ZnK4AsP (space group R3m, no. 160) by RPBE (remark: doubtful: it includes the strain energy of another functional's geometry) → mixing energy relative to K4ZnAs2 and K4ZnP2 in the R-3m structure 0.986 meV per atom